When Cu3TaS3Te (R3m) (-1% [1-100] uniaxial strain) is calculated with r2SCAN meta-GGA, the orientationally averaged effective hole mass (harmonic average) is 0.622 mₑ, the strain energy is 0.467 meV per atom and the σ (uniaxial, tension positive) is -0.576 GPa. When Ga4TeSe5 (C2) (on the lattice of Sc4TeSe5) is calculated with DFT (PBEsol), the R(589 nm) is 51.10 %, the refractive index n (λ = 589 nm) is 4.091, the extinction coefficient κ (λ = 589 nm) is 2.747, the refractive index n (λ = 193 nm) is 1.303 and the extinction coefficient κ (λ = 193 nm) is 2.178. We ran GW (G0W0 from HSE06) on Cs5AuO2Se (P4/mmm) and found that its calculated energy gap is 2.48 eV. We ran WC on ZrV2O6 (Cm) (FM configuration) and found that its magnetic moment is 0.22 Bohr magnetons per atom. We ran PET-MAD-S 1.6 (machine-learned potential) on KCdFBrCl (Cm) and found that its volume is 25.7 A^3/atom. We ran TASK on GaAl7As8 (Pmm2) and found that its orientationally averaged effective hole mass (harmonic average) is 0.279 mₑ. When Hf5PbSe8 (C2/m) is calculated with HSE06 hybrid DFT, the calculated energy gap is 0.00 eV. We ran vdW-DF-cx on CsKI2O6 (Pm) ((001) plane strained biaxially by +0.75%) and found that its orientationally averaged effective hole mass (harmonic average) is 1.089 mₑ. We ran SevenNet-l3i5+D3(BJ) (machine-learned potential) on ZnGeO3 (Pnma) and found that its heat of formation is -1.54 eV per atom. We ran DFT (PBEsol) on Ga4AlN2As3 (Imm2) and found that its polycrystalline shear modulus in the Voigt-Reuss-Hill approximation is 53.69 GPa, its modulus of elasticity (Hill average) is 136.7 GPa, its Poisson's ratio from the Hill-averaged bulk and shear moduli is 0.273, its calculated Vickers hardness (empirical relation) is 8.108 GPa and its longitudinal sound speed in the polycrystalline material is 5.656 km/s. We ran DFT (PBEsol) on NbIrCuAl (P42/mmc) and found that its volume is 14.5 A^3/atom. When Cd3Hg2S3Te2 (I-4m2) (+2.4% strain along [001], no Poisson relaxation) is calculated with r2SCAN meta-GGA, the calculated min. direct gap is 0.169 eV. When HfSe2 (Pnma) is calculated with DFT-LDA, the volume is 19.7 A^3/atom. We ran DFT (PBEsol) on SrN (C2/m) (+4.5% shear, axes [100] and [010]) and found that its DOS near E_F (about ±0.2 eV) is 0.522 states/eV per atom, its strain energy is 2.656 meV per atom and its shear stress is 0.910 GPa. We ran HSE06 hybrid DFT on VZnGa (P6_3/mmc) (under 1.5 GPa) and found that its calculated energy gap is 0.00 eV. We ran HSE06 hybrid DFT on Zn3Si2GeP6 (C2) (remark: doubtful: it includes the strain energy of another functional's geometry) and found that its heat of formation is -0.31 eV per atom. When Ti6Nb3FeRu2 (Cmmm) is calculated with HSE12s (remark: doubtful: a missing or small moment may come from starting with too little spin, or none), the DOS near E_F (about ±0.4 eV) is 0.664 states/eV per atom. When VCoNiSi3 (R3m) is calculated with DFT (PBEsol) (remark: doubtful: the gap is so narrow that the bands may be crossed or inverted), the calculated energy gap is 0.04 eV. We ran HSE06 hybrid DFT on Li4HF3 (Pm-3m) (+1.5% [111] uniaxial strain) and found that its calculated min. direct gap is 8.552 eV, its strain energy is 0.583 meV per atom and its σ (uniaxial, tension positive) is 2.084 GPa. We ran r2SCAN-L on TaMnPd6 (P4/mmm) (remark: doubtful: it includes the strain energy of another functional's geometry) and found that its heat of formation is -0.39 eV per atom. When Mg7Zn (P-6m2) (-0.5% [1-100] uniaxial strain) is calculated with DFT-LDA (remark: doubtful), the DOS near E_F (about ±0.2 eV) is 0.297 states/eV per atom. We ran DFT-LDA on Fe2AgIn3 (P4/mmm) and found that its DOS near E_F (about ±0.2 eV) is 0.985 states/eV per atom, its near-E_F spin polarization is -64.60 % and its largest single-site spin moment (m_max) is 2.027 Bohr magnetons. When FeCo4Sn5 (P4/mmm) is calculated with SevenNet-l3i5 (machine-learned potential), the volume is 15.7 A^3/atom. We ran HSE06 hybrid DFT on Pd3GeSe5 (R3) and found that its calculated energy gap is 0.00 eV.